Task: estimate the DFT-r2SCAN result for a germanium vacancy close to the Ge(001)/Al2O3 interface (3.3 Å into the Ge from interface 1, the upper (001) face of Ge against Al2O3, at a site bonded to 4 Ge) (remark: one site in one model; the defect moves or rebonds away from this site; its rebonding leaves an atom further out short of a bond; not converged with the cell's size; a charge may be bound only by the small cell; the same calculation in HSE06 missed its lab check).
Answer: trap energy ET − EV for the -1/-2 transition, referenced to the Ge valence band 0.24 eV

Task: estimate the BEEF-vdW on rev-vdW-DF2 geometries result for an ordered monolayer of the phosphonic acid C12H24F3O3P (R-PO(OH)2 → RPO3H* + ½ H2, R = 12,12,12-trifluorododecyl) on clean Ag(111) single-crystal surface (3.97 molecules per nm², 2 per cell) (remark: not checked against measurements).
Answer: grafting energy per molecule from the vapour onto the ungrafted surface (favourable when negative) -1.60 eV and work function of the unfunctionalized surface 4.67 eV

Task: estimate the r2SCAN+rVV10 result for a shorted metal/ferroelectric/metal capacitor with P4mm BaTiO3 (001) on SrO-ended SrRuO3(001) (bottom) and under SrO-ended SrMoO3(001) (top) (17 cation planes thick, ending in TiO2, cubic perovskite SrRuO3 and cubic perovskite SrMoO3 strained to fit the film, abrupt single-domain model, polarized away from the top interface) (remark: not checked against measurements; sensitive to the k-mesh; sensitive to spin; a band edge is near the Fermi level in r2SCAN+rVV10, so carriers may spill into the film).
Answer: dielectric displacement at the film centre 31.4 μC/cm2

Q: What does harmonic transition-state theory on r2SCAN+rVV10//rev-vdW-DF2 give for iodine loss from adsorbed SiICH3 (SiICH3* → SiCH3* + I*) on the Si/Ti-terminated C54-TiSi2(131) slab with bulk axes a < b < c (remark: the same calculation in rev-vdW-DF2 missed its lab check on barriers)?
A: The log10 of the forward rate coefficient in s⁻¹ at 200 °C is 11.6, the log10 of the forward rate coefficient in s⁻¹ at 300 °C is 11.7, the log10 of the forward rate coefficient in s⁻¹ at 400 °C is 11.8 and the log10 of the backward rate constant in site⁻¹ s⁻¹ at 300 °C and unit coverages is 2.1.

Task: estimate the DD-PBE0 on HSE06 geometries result for Ni on Zn's site in wurtzite ZnO in P63mc (charge 0, spin 1, about Cs symmetry, nucleus: O with 4 Zn at 1.97 to 1.98 Å, 4.97 Å from the atom with the most spin, mean of 2 alike).
Answer: ¹⁷O Fermi contact term -0.60 MHz, axial component of the ¹⁷O hyperfine tensor, (A∥ − A_iso)/2 -0.21 MHz, ¹⁷O quadrupole coupling constant -0.12 MHz and net unpaired spin inside the atomic Voronoi polyhedron 0.002 electrons

Q: What does r2SCAN on r2SCAN+rVV10 geometries give for a Si atom (in C8H21N2Si; bonded to 2 H and 2 N, and to 2 W of the surface) of reacted SiH2(NEt2)2 (split into C8H21N2Si (on W) and H (on W)) on bare W(110) (coverage 0.67 per nm²) (remark: other products may be lower)?
A: The ground-state q_Bader(Si) is 2.06 e, the Bader charge of Si with the core hole (hole charge included) is 1.30 e and the Bader electrons gained by the adsorbate upon core-hole creation (overestimates the charge transfer) is 0.94.

Q: What does r2SCAN+rVV10 on rescaled r2SCAN geometries give for C trapped at a vacancy of Co in CoTi in Pm-3m (C next to 2 Co and 4 Ti) (remark: not checked against measurements; run without spin, though r2SCAN and PBEsol would make the crystal ferromagnetic; a site further from the vacancy may bind it more)?
A: The binding energy of interstitial carbon to the vacancy excluding ZPE (positive for attraction) is -0.05 eV and the Eb(C–vacancy) for interstitial C (positive = bound, incl. r²SCAN ZPE) is -0.04 eV.

Task: estimate the DFT-HSE06 result for the (H_i + Mg_Ti) complex in rutile titanium dioxide in P4_2/mnm (charge 0, spin 1/2, about C1 symmetry, nucleus: O with 3 Ti at 1.95 to 1.97 Å, 2.73 Å from the atom with the most spin) (remark: this charge is never the stable one).
Answer: ¹⁷O Fermi contact term -7.22 MHz, axial component of the ¹⁷O hyperfine tensor, (A∥ − A_iso)/2 -5.10 MHz, ¹⁷O quadrupole coupling constant 1.87 MHz, quadrupole asymmetry parameter 0.73, net unpaired spin inside the atomic Voronoi polyhedron 0.028 electrons and PAW-sphere s spin population of the atom 0.001 electrons